Simulation summary

According to r²SCAN shifted to the HSE06 gap+SOC, monoclinic Rb2UO2Se2 (C2/m, No. 12) has a theoretical offset of the absorption onset above the band gap of 0.11 eV, a direct absorption edge (α = 10 μm⁻¹) of 2.37 eV, a direct optical absorption coefficient α at λ = 589 nm of 1.2 per μm and an ideal solar conversion efficiency of a 0.5 micron thick PV cell without phonon-assisted absorption of 19.4 %.
According to r²SCAN, Na2CaTiO4 (I-42m) has a me* (∥ ab) of 0.76 m₀ and a me* along c of 0.62 m₀.
At the r²SCAN level, hexagonal HfTiSnC (P-6m2, No. 187) shows an ε2 at 0.5 eV excluding the intraband (Drude) term of 25, an ε2 at 0.75 eV excluding the intraband (Drude) term of 38, an ε2 at 1 eV excluding the intraband (Drude) term of 24, an ε2 at 1.25 eV excluding the intraband (Drude) term of 15, an ε2 at 1.5 eV excluding the intraband (Drude) term of 16 and an ε2 at 2 eV excluding the intraband (Drude) term of 17.
According to r²SCAN, Ba2Pd12Bi7 (P-3) has an occupation n_5p per Ba atom of 6.0, a mean energy of the filled barium 5p states measured from the Fermi level of -13.67 eV, an occupation n_4d per Pd atom of 9.4, a mean energy of the filled palladium 4d states measured from the Fermi level of -2.73 eV, an occupation n_6s per Bi atom of 1.8 and a mean energy of the filled bismuth 6s states measured from the Fermi level of -11.19 eV.
According to r²SCAN, monoclinic NaEuAs2O7 (C2, No. 5) has an effective density of states for holes at T = 300 K of 2.8e+20 per cm³, a separation of the two highest valence bands in the VBM spin channel of 0.07 eV and a magnitude of the VBM offset between spin channels of 0.66 eV.
According to r²SCAN+rVV10, monoclinic La6AsP3S2 (C2/m, No. 12) has a B0 of 80 GPa.
At the r²SCAN level, monoclinic SrAcTcN4 (P21/m, No. 11) shows a first-order pressure coefficient of the electronic gap of -68.5 meV/GPa, a theoretical volume deformation potential of the band gap aV of 2.80 eV and a K of 40.8 GPa.
According to r²SCAN+U+rVV10 shifted to the HSE06 gap, trigonal CsBaCrCl6 (P312, No. 149) has a refractive index perpendicular to the c axis at 589 nm of 1.68 and an index of refraction along c at a wavelength of 589 nm of 1.66.
At the r²SCAN+SOC level, tetragonal YCrMnSi2 (I-4m2, No. 119) shows a magnetocrystalline anisotropy constant of 0.29 MJ/m³ and a magnetocrystalline anisotropy energy of 0.076 meV per magnetic atom.
At the r²SCAN level, trigonal MgCu2In2 (P-3m1, No. 164) shows a Drude plasma frequency of 5.81 eV, a square root of the mean-square Fermi velocity of 11.6 ×10⁵ m/s, a ρ·λ of 17.3 ×10⁻¹⁶ Ω m², a minimum plasma frequency of 5.60 eV, a largest intraband plasma frequency of 6.21 eV and a product of resistivity and electron mean free path along the most favourable axis of 15.4 ×10⁻¹⁶ Ω m².
According to r²SCAN, monoclinic LiAc2PtO6 (P21/c, No. 14) has a partial DOS of Pt 5d states at EF per eV and Pt atom of 1.85, a partial DOS of Ac 6d states at EF per eV and Ac atom of 0.10, a partial DOS of Ac 5f states at EF per eV and Ac atom of 0.044 and a partial DOS of O 2p states at EF per eV and O atom of 0.48.
According to HSE, Na2Pb(SeO4)2 (R-3m) has a theoretical smallest valence-to-conduction band separation at the same k-point of 5.67 eV, a theoretical band-gap energy (incl. SOC) of 4.74 eV and a theoretical minimum vertical band gap in the presence of SOC of 5.32 eV.
According to r²SCAN+rVV10, triclinic Cu2U3O8(CO3)2(OH)2·4H2O (P-1, No. 2) has a theoretical bandgap of 1.67 eV.
At the r²SCAN level, tetragonal Hf2Bi (I4/mmm, No. 139) shows an average atomic basin volume of hafnium from Bader analysis of 19.9 Å³ and an average atomic basin volume of bismuth from Bader analysis of 28.6 Å³.
According to r²SCAN, tetragonal NbW5Mo4 (P4/mmm, No. 123) (remark: metallic, and in good metals electrons carry most of the heat) has a Pugh's ductility index (B/G) of 2.15, a compressional wave velocity of 5.65 km/s, a shear wave velocity of 3.03 km/s, an average acoustic velocity of 3.38 km/s, a θ_Debye of 399 K and a κ_min of 1.0 W/m-K.
At the r²SCAN level, monoclinic CaIn2Si2O8 (P21/c, No. 14) shows a theoretical bandgap of 3.49 eV.